First-principles data

MgZnTe2 (Pmn21) by r2SCAN+rVV10 → hole mass (along a) 0.58 m_e, hole mass (along c) 1.3 m_e, hole mass (along b) 1.3 m_e
CsAgPdCl6 (P312) by r2SCAN+rVV10 → hole mass (in the ab plane) 22 m_e, hole mass (along c) 29 m_e
RbK3(SO4)2 (P-3m1) by r²SCAN → hole mass (in the ab plane) 9.4 m_e, hole mass (along c) 18 m_e
Na2RhTeO6 (R3) by r²SCAN → hole mass (in the ab plane) 30 m_e
Cm2O3 (P-3m1) by r²SCAN → hole mass (in the ab plane) 3.4 m_e, hole mass (along c) 3.6 m_e
S (Fddd) by r2SCAN+rVV10 → hole mass (along a) 0.73 m_e, hole mass (along c) 1.2 m_e, hole mass (along b) 1.5 m_e
FeCl2·2H2O (C2/m) by r2SCAN+U+rVV10 → hole mass (at 2° from c) 8.2 m_e, hole mass (at 2° from the normal to the bc plane) 36 m_e
Ta3SeBr4Cl3 (P3m1) by r2SCAN+rVV10 → hole mass (in the ab plane) 7.3 m_e, hole mass (along c) 9.8 m_e
Li2BeCl4 (I-42m) by r²SCAN → hole mass (in the ab plane) 4.4 m_e, hole mass (along c) 10 m_e
RaCuO2 (Cmcm) by r²SCAN → hole mass (along c) 0.36 m_e, hole mass (along a) 15 m_e
Gd4Au2O9 (Pbcn) by r²SCAN → hole mass (along c) 3.3 m_e, hole mass (along a) 5.6 m_e, hole mass (along b) 28 m_e
RbPuSe4 (P4/nbm) by r2SCAN+rVV10 → hole mass (in the ab plane) 5.6 m_e
alpha-SnWO4 by r²SCAN → hole mass (along c) 2.4 m_e, hole mass (along a) 2.4 m_e, hole mass (along b) 4.2 m_e
Li6CaAmO6 (P-31c) by r²SCAN → hole mass (in the ab plane) 11 m_e, hole mass (along c) 1.1 m_e
Sn(BF4)F (Cc) by r2SCAN+rVV10 → hole mass (along b) 1.3 m_e, hole mass (at 5° from c) 1.8 m_e, hole mass (at 5° from the normal to the bc plane) 3.6 m_e
Ca2Fe3O8 (P-1) by r2SCAN+U → hole mass (at 3° from a) 1.9 m_e, hole mass (at 16° from c) 24 m_e
Tl4Sc3USe8 (R-3m) by r2SCAN+rVV10 → hole mass (in the ab plane) 2.0 m_e, hole mass (along c) 22 m_e
K2CeUN4 (P2/m) by r²SCAN → hole mass (at 14° from a) 0.63 m_e, hole mass (along b) 3.3 m_e, hole mass (at 14° from the normal to the ab plane) 6.0 m_e
GeS2 (Ibam) by r2SCAN+rVV10 → hole mass (along c) 1.9 m_e, hole mass (along a) 1.9 m_e, hole mass (along b) 3.1 m_e
CsHo3Te5 (Pnma) by r2SCAN+rVV10 → hole mass (along b) 0.30 m_e, hole mass (along a) 0.61 m_e, hole mass (along c) 1.5 m_e
KMg4AsP2 (P4/mmm) by r²SCAN → hole mass (in the ab plane) 1.2 m_e, hole mass (along c) 0.61 m_e
Na2CeSb2S6 (C2/m) by r2SCAN+rVV10 → hole mass (along b) 0.61 m_e, hole mass (at 9° from the normal to the bc plane) 0.83 m_e, hole mass (at 9° from c) 5.2 m_e
ZnPdF4 (I-4) by r²SCAN → hole mass (in the ab plane) 38 m_e, hole mass (along c) 0.55 m_e
Bi2Sn3Te6 (R-3m) by r2SCAN+rVV10 → hole mass (in the ab plane) 0.23 m_e, hole mass (along c) 1.2 m_e